Calculated properties

α-cristobalite SiO2 [P41212], C substituting for O, 12.5% C / DFT (r2SCAN) / theoretical width of the largest electronic gap close to E_F: 2.919 eV / theoretical energy of the lowest unoccupied state relative to the highest occupied state: 2.919 eV; vs observed: undoped SiO2 (quartz, P3121): band gap = 9.0 eV (approximate)
Au₂Ba₂Sn(010) slab [Immm, No. 71], film thickness 6.4 Å / r2SCAN+SOC / theoretical bandgap: 0.24 eV
Ga4TeS3 [P3m1], neutral Te-on-Ga antisite (site 4 of 4), 32-atom cell, from the pure elements / MACE-MPA-0+D3(BJ) (machine-learned potential) / E_form: 3.08 eV
O₂Sr, (100) thin film, ~10 Å thick / rMS-RPBEl / ionization energy: 3.86 eV
MgPSn(100) slab [P4/nmm, No. 129], film thickness 4.4 Å / DFT (PBEsol) (remark: doubtful) / vacuum work function: 4.07 eV
CNb₆P₂(110) slab [C2/m, No. 12], film thickness 12.7 Å / DFT (PBEsol) / vacuum work function: 3.72 eV
Mo₃Nb₂Ta [Pmma, No. 51], neutral antisite tantalum on the niobium sublattice (Ta_Nb) (next to 4 Mo and 4 Nb), 24-atom simulation cell / r2SCAN+SOC / mean density of states in a window of roughly ±0.4 eV centred on E_F: 0.726 states/eV per atom
InPdSr(101̄0) slab [P6̄2m, No. 189], film thickness 19.6 Å / DFT (r2SCAN) (remark: doubtful) / mean density of states in a window of roughly ±0.2 eV centred on E_F: 0.529 states/eV per atom
BiLaO₆Ru₂ [R3, No. 146], neutral oxygen vacancy defect (Vac_O) (5-fold site), 30-atom simulation cell / hybrid DFT (HSE06) (remark: doubtful: the average over energy may be far from the value at the Fermi level itself, and can even change the other way) / mean density of states in a window of roughly ±0.4 eV centred on E_F: 0.380 states/eV per atom
Ga₈Mg₂Pd [P4/mmm, No. 123], neutral gallium vacancy defect (Vac_Ga) (site 1 of 3), 33-atom simulation cell / HSEsol (remark: doubtful: a reported test of magnetic order or of stability may not show what is said of it) / mean density of states in a window of roughly ±0.4 eV centred on E_F: 0.261 states/eV per atom
B₂Pd₂Pt [C2, No. 5] / hybrid DFT (HSE06) / volume: 12.0 A^3/atom
BaV3O8 [P21/m] / HLE16 / maximum spin magnetic moment on a single atom: 1.288 μB
AuBe₁₂ [I4/mmm, No. 139], cadmium replacing gold (Cd_Au), on 1 of 4 sublattice sites / r2SCAN+D3(BJ) / mean density of states in a window of roughly ±0.4 eV centred on E_F: 0.237 states/eV per atom
GaN₈ScY₆ [R3̄m, No. 166], neutral yttrium vacancy defect (Vac_Y) (site 2 of 3), relative to the pure elements, supercell of 48 atoms / r2SCAN+rVV10 / E_form: 9.74 eV
AuC₈Si₇ [Cm, No. 8], dopants close together / DFT-LDA (remark: doubtful: it includes the strain energy of another functional's geometry) / binding energy E_b of the defect pair (negative for attraction): -1.621 eV
AlGa₂InO₆(110) slab [C2/c, No. 15], film thickness 13.0 Å / hybrid DFT (HSE06) / specific surface energy: 0.97 J m⁻²
AgLaPb, (112̄0) thin film, ~7 Å thick / TM / vacuum work function: 3.78 eV
Hf₃N₈Ti₅ [R3̄m, No. 166], zirconium replacing hafnium (Zr_Hf) (site 1 of 2), with 11.1% zirconium / DFT (PBEsol) / mean density of states in a window of roughly ±0.4 eV centred on E_F: 0.373 states/eV per atom
Ba₂MnSe₆Ti, (101̄0) thin film, ~12 Å thick / PBEsol+DMFT (remark: not the ground state) / max. long-lived d moment (PM state): 2.961 μB / largest unscreened (instantaneous) d-shell local moment: 3.230 μB
Al₂MgO₄ [I4₁/amd, No. 141] / B3LYP / theoretical width of the largest electronic gap close to E_F: 7.688 eV / theoretical energy of the lowest unoccupied state relative to the highest occupied state: 7.688 eV
In₈IrO₈ [I4/mmm, No. 139], lead replacing indium (Pb_In) (site 2 of 2), on 1 of 16 sublattice sites / hybrid DFT (HSE06) (remark: doubtful: it includes the strain energy of another functional's geometry) / substitution energy: -0.14 eV
Ge₂N₈SiSn₃ [Cm, No. 8] / DD-PBE0 / theoretical bandgap: 1.98 eV
Ag₂Al [P2/m, No. 10] / DFT (PBEsol) / crystal density: 8.347 g/cm³ / average nearest-neighbor distance ⟨d_NN⟩: 2.764 Å / average distance from Al to its 12 nearest neighbors: 2.838 Å; vs observed: Ag2Al (Mg type (hP2), P63/mmc): density = 8.12 g/cm³
TiAl3-type Pd₃Ta, titanium replacing palladium (Ti_Pd) (site 1 of 2), on 1 of 27 sublattice sites / DFT (r2SCAN) / substitution energy: 0.71 eV